According to r2SCAN shifted to the HSE06 gap, marcasite-type RuP2 in Pnnm has a refractive index at 589 nm (along a) of 5.03, a refractive index at 589 nm (along b) of 4.88 and a refractive index at 589 nm (along c) of 4.22. At the r2SCAN shifted to the HSE06 gap level, monoclinic SRO in Cm shows a refractive index at 589 nm (along b) of 1.41, a refractive index at 589 nm (at 3° from a) of 2.22 and a refractive index at 589 nm (nearly perpendicular to the ab plane) of 5.22. According to r2SCAN shifted to the HSE06 gap, orthorhombic LaBi$_{2}$IO$_{8}$ in Cmmm has a refractive index at 589 nm (along a) of 2.24, a refractive index at 589 nm (along b) of 2.29 and a refractive index at 589 nm (along c) of 2.41. At the r2SCAN shifted to the HSE06 gap with spin–orbit coupling level, Tl2AcBiS4 (thallium actinium bismuth sulfide) in P2/m shows a refractive index at 589 nm (at 39° from a) of 3.74, a refractive index at 589 nm (at 21° from c) of 3.84 and a refractive index at 589 nm (along b) of 3.88.